At the HSE06//r2SCAN+rVV10 level, the clean (110) surface of rutile-phase SnO2 following HBr adsorption to a coverage of 7.0 molecules/nm² (cell area 1.29 nm²) (remark: a rebuilt layer, which a real surface needn't reach; sensitive to the slab's thickness) shows a valence band maximum of the slab's upper half relative to vacuum of -8.06 eV and a LUMO energy of the top half of the slab with respect to the vacuum level of -6.56 eV.
According to r2SCAN, NiSi2 (Fm-3m, No. 225) (fluorite lattice, pulled along [111], free to deform laterally and in shear) has a lateral strain ε_lat normal to the plane containing the load axis and [1-10] at 15% longitudinal tensile strain of -3.5 %, a lateral strain ε_lat normal to the plane containing the load axis and [1-10] at 17.5% longitudinal tensile strain of -4.0 %, a lateral strain ε_lat normal to the plane containing the load axis and [1-10] at 20% longitudinal tensile strain of -4.4 %, a lateral strain ε_lat normal to the plane containing the load axis and [1-10] at 22.5% longitudinal tensile strain of -4.9 % and a lateral strain ε_lat normal to the plane containing the load axis and [1-10] at 25% longitudinal tensile strain of -5.3 %.
According to r2SCAN, an O atom (bonded to 2 In and 1 Ga; 3.29 Å from the defect) at an O vacancy holding one H (charge +1; as H on metal; the missing O was bonded to 3 In and 1 Ga; nearest metals Ga at 1.9 Å, In at 2.3 Å, In at 2.6 Å, In at 2.7 Å and Ga at 3.6 Å) in amorphous InGaO_x (In/Ga = 1/1) (remark: such values missed their lab check; a learned potential made the glass) has a ¹⁷O quadrupole coupling constant (C_Q) of 1.80 MHz and an EFG tensor asymmetry of 0.38.
According to ωB97X-D3(BJ), the TS for the homogeneous vapor-phase exchange of ligands that converts SiBr2(CH3)2 and Al(CH3)3 into SiBr(CH3)3 and Al(CH3)2Br (along the singlet reaction coordinate) has an imag. freq. (abs. value) of 122 cm-1, a Si–Al distance for the extra bond between the two reactants of 2.92 Å, a Mayer bond order for the additional inter-reactant Si-Al bond of 0.12 and a sum of Hirshfeld charges on the atoms of the first reactant of -0.05 e.